W at the Ga position in wurtzite GaN [P6₃mc] (charge q = +1, electron spin 1, symmetry ≈ C_3v) was studied in r2SCAN on HSE06 geometries, where its net spin magnetization summed over all Ga sites equals 0.20 electrons, its net spin magnetization summed over all N sites equals 0.39 electrons and its net spin magnetization summed over all W sites equals 1.41 electrons.

Within PBEsol on HSE06 geometries, Ge at the Ga position neighboring Mg at the Ga position in β-Ga₂O₃ (S = 1/2 center of charge +1 and roughly C1 symmetry, on one Ga site coordinated by 4 O at 1.84 Å on average and another by 6 O at 2.00 Å on average) is found to have a net spin magnetization summed over all Ga sites of -0.01 electrons, a net spin magnetization summed over all Ge sites of 0.00 electrons, a net spin magnetization summed over all Mg sites of 0.00 electrons and a net spin magnetization summed over all O sites of 1.02 electrons.

Within hybrid DFT (HSE06), Ga at the Hf position neighboring Si at the Hf position in ordered Hf₀.₅Zr₀.₅O₂ [Pc] (polar orthorhombic phase, alternating Hf/Zr (001) layers, charge state 0, S = 1/2, approximately C1 symmetry) (remark: a lower, rearranged state exists) is found to have a net spin magnetization summed over all Ga sites of 0.00 electrons, a net spin magnetization summed over all Hf sites of 0.00 electrons, a net spin magnetization summed over all O sites of 1.02 electrons, a net spin magnetization summed over all Si sites of -0.01 electrons and a net spin magnetization summed over all Zr sites of -0.01 electrons.

Within r2SCAN on HSE06 geometries, N at the P position neighboring a P-site vacancy in zinc-blende GaP [F-43m] (spin-1/2 center with charge 0 and roughly C1 symmetry) (remark: this charge is never the stable one) is found to have a net spin magnetization summed over all Ga sites of 0.62 electrons, a net spin magnetization summed over all N sites of 0.08 electrons and a net spin magnetization summed over all P sites of 0.30 electrons.

Li on Zn's site next to Zn on Ga's site in InGaZnO4 [P2/m] (Ga and Zn ordered in rows, charge -1, spin 1/2, about C1 symmetry) was studied in DD-PBE0 on HSE06 geometries, where its net spin magnetization summed over all Ga sites equals 0.00 electrons, its net spin magnetization summed over all In sites equals 0.00 electrons, its net spin magnetization summed over all Li sites equals -0.01 electrons, its net spin magnetization summed over all O sites equals 1.01 electrons and its net spin magnetization summed over all Zn sites equals 0.00 electrons.